Compound	System	Method	Remark	Result
bare tungsten(110)	reaction [C3H5O]* + MoCl5 → Cl* + [C3H5O]MoCl4 at a full inhibitor layer of acetone (bound by acetone → C3H5O* + ½ H2; 4.7 per nm²), in-plane cell area 1.48 nm²	r2SCAN+rVV10	not checked against measurements	reaction energy (from the separated reactants to the adsorbed products) -2.02 eV; reaction energy (from the separated reactants to the separated products) -0.25 eV
bare (100) face of TiN	reaction Ru(tmm)(CO)3 → Ru(tmm)(CO)2* + CO* (Ru(tmm)(CO)3 = tricarbonyl(trimethylenemethane)ruthenium) at a full inhibitor layer of 1,3-dimethylimidazol-2-ylidene (bound by IMe → C5H7N2* + ½ H2; 3.4 per nm²), less one molecule per cell,, in-plane cell area 1.78 nm²	optB88-vdW//r2SCAN+rVV10	not checked against measurements; its electronic state is in doubt	reaction energy (from the separated reactants to the adsorbed products) -0.30 eV
amorphous Al$_2$O$_3$ surface with an OH density of 7.2 nm⁻²	reaction O-H* + MoO2(acac)2 → O-MoO2(acac)* + Hacac (MoO2(acac)2 = bis(acetylacetonato)dioxomolybdenum) at a full inhibitor layer of bis(dimethylamino)dimethylsilane (bound by SiMe2(NMe2)2 + H* → SiC4H12N* + C2H7N; 1.8 per nm²), in-plane cell area 1.11 nm²	rev-vdW-DF2//r2SCAN+rVV10	not checked against measurements; one patch of a glass that a learned potential made; the slab has a lower form	reaction energy (from the separated reactants to the adsorbed products) -1.04 eV; reaction energy (from the separated reactants to the separated products) -0.44 eV
hydroxylated monoclinic HfO$_2$(-111) surface with 2.3 terminal and 2.3 bridging OH groups per nm²	reaction [C4H9S]* + HfCl4 → Cl* + [C4H9S]HfCl3* at a full inhibitor layer of butanethiol (bound by BuSH + OH* → C4H9S* + H2O; 3.8 per nm²), in-plane cell area 1.31 nm²	r2SCAN+rVV10	not checked against measurements	reaction energy (from the separated reactants to the separated products) 0.45 eV